DFT results

- MgRh₃Ti₂ (P4/mmm), nickel dopant on a rhodium site (Ni_Rh) (next to 4 Mg, 6 Rh and 4 Ti), 1-in-12 replacement: HISS density of states within about 0.4 eV of the Fermi energy 0.414 states/eV per atom
- hexagonal CoGeMn (P6₃/mmc), gallium dopant on a cobalt site (Ga_Co), 1-in-12 replacement: DFT-r2SCAN density of states within about 0.4 eV of the Fermi energy 0.473 states/eV per atom, spin polarisation near the Fermi level -17.77 %, M_tot per cell 51.67 μB, largest on-site spin moment 3.695 μB
- NiSbSn (R-3m), (0001)-oriented surface, d_slab = 21.1 Å: DFT-r2SCAN average nearest-neighbor distance 2.675 Å, distance between the top and bottom atomic planes of the slab 19.45 Å, closest atom–atom distance 2.577 Å
- Ge₂Pt₂Zn₃ (P6₃/mmc): DFT-HSE06 density of states within about 0.4 eV of the Fermi energy 0.237 states/eV per atom
- FeNi₃Pt₃ (R3m), (11-20)-oriented surface, d_slab = 6.6 Å: DFT-PBEsol (remark: doubtful: the cell isn't fully relaxed) surface energy 2.35 J/m²
- Sc2CrPt9 (P4/mmm), Ta substituting for Sc, 1 in 4: DFT-PBEsol ΔE_sub 1.00 eV
- Ba2AuZn3 (Fmmm), neutral Ba vacancy (next to 2 Au and 10 Zn), 36-atom cell: DFT-HSE06 density of states within about 0.4 eV of the Fermi energy 0.583 states/eV per atom
- Al₃CuLa₂Zn₄ (P-4m2), neutral lanthanum on the zinc site (La_Zn) (site 3 of 3), vs. pure elements, 30 atoms/cell: DFT (LDA) (remark: doubtful: it includes the strain energy of another functional's geometry) E_f 0.94 eV
- breyite (CaO₃Si) (P-1), bismuth dopant on a silicon site (Bi_Si) (site 1 of 3), 1-in-6 replacement: TPSSh computed maximum gap around the Fermi energy 3.776 eV, computed energy separation between the highest filled and lowest empty states 1.268 eV, M_tot per cell 1 μB, largest on-site spin moment 0.285 μB
- S₃TeW₂ (C2/m): r2SCAN+D3(BJ) computed electronic band gap 0.78 eV
- Ga3PAs2 (Cmc21), (110) surface, 11.6 Å film: optB88-vdW (remark: doubtful: it includes the strain energy of another functional's geometry) surface energy 0.70 J/m²
- Cl₂O₂Pb₂Zn (C2/m), two-dimensional crystal, 1-layer-thick film: TASK electron affinity χ 1.09 eV
- Al₄MgY (Immm), (100)-oriented surface, d_slab = 6.7 Å: MS-B86bl (remark: doubtful: it includes the strain energy of another functional's geometry) surface energy 1.07 J/m²
- OSc₃ (P6₃22), (11-20)-oriented surface, d_slab = 5.6 Å: HSE12s (remark: doubtful: it includes the strain energy of another functional's geometry) surface energy 1.50 J/m²
- CrNbPt₆ (P4/mmm), iron dopant on a chromium site (Fe_Cr), 1-in-4 replacement: DFT-r2SCAN cell length a 3.947 Å, unit-cell parameter c 7.852 Å, average distance from the impurity site to the 12 nearest atoms 2.785 Å, atomic volume change ΔΩ/Ω_0 -0.179 %
- C₃Ge₃Si₅Sn (Pmm2), arsenic dopant on a carbon site (As_C) (site 1 of 3), 1-in-12 replacement: r2SCAN+SOC (remark: doubtful: it includes the strain energy of another functional's geometry) ΔE_sub -0.39 eV
- W2MoVTe8 (P3m1): PBEsol+DMFT maximum long-time d-shell magnetic moment in the paramagnetic phase 0.781 μB, maximum short-time (τ = 0) d-shell moment 2.009 μB
- Hf₂N₃V (P-3m1), neutral hafnium on the vanadium site (Hf_V), 24-site supercell: LAK (remark: doubtful) density of states within about 0.4 eV of the Fermi energy 0.384 states/eV per atom
- GeSeSnTe (R3m), (010)-oriented surface, d_slab = 10.4 Å: DFT-HSE06 ionisation energy 4.69 eV
- TeSe2 (R-3m), sheet, 2 layers: rVV10 (remark: doubtful: the reference from which the result counts may be unsound) electron affinity χ 5.49 eV
- Sc2NbSi2 (P4/mbm), W substituting for Sc, 1 in 12: DFT-r2SCAN ΔE_sub 1.01 eV
- AlOTi₃ (Cmcm): SevenNet-0 (machine-learned potential) Debye temperature from elastic constants 411.3 K
- Sc5As4Se (Immm): DFT-r2SCAN cell length a 3.871 Å, length of lattice vector b 5.464 Å, unit-cell parameter c 19.37 Å, mass per unit volume 4.892 g/cm3, average nearest-neighbor distance 2.707 Å, closest atom–atom distance 2.676 Å
- AgCr₂O₈Sc (I-4m2): PBEsol+DMFT maximum long-time d-shell magnetic moment in the paramagnetic phase 0.000 μB, maximum short-time (τ = 0) d-shell moment 1.694 μB
- B₁₂Np (Fm-3m): DFT-PBEsol (remark: doubtful) density of states within about 0.4 eV of the Fermi energy 0.393 states/eV per atom
- AgHg₂InS₄ (I-42m), bismuth dopant on a mercury site (Bi_Hg), 1-in-8 replacement: rev-vdW-DF2 computed maximum gap around the Fermi energy 0.297 eV, computed energy separation between the highest filled and lowest empty states 0.000 eV
- Ba₂Si (Pnma), (010)-oriented surface, d_slab = 5.3 Å: DFT-r2SCAN (remark: doubtful: the gap is so narrow that the bands may be crossed or inverted) computed electronic band gap 0.03 eV
- Fe₇Mn (I4/mmm), (100)-oriented surface, d_slab = 5.9 Å: DFT-r2SCAN (remark: doubtful) work function φ 4.68 eV
- Co2Pt2Ni3 (C2/m), (100) surface, 12.0 Å film: DFT-PBEsol surface energy 2.73 J/m²
- MnSbTi (P4/nmm): PET-OMat-S (machine-learned potential) lowest zone-centre optic mode frequency (negative when imaginary) 101.7 cm-1
- BaSn₂Sr₅Te₈ (Amm2): PBEsol0 computed electronic band gap 2.04 eV
- 2H-S₂Sn (P-3m1), zirconium dopant on a tin site (Zr_Sn), 1-in-9 replacement: r2SCAN+rVV10 cell length a 3.665 Å, unit-cell parameter c 5.977 Å, average distance from the impurity site to the 6 nearest atoms 2.588 Å, atomic volume change ΔΩ/Ω_0 0.410 %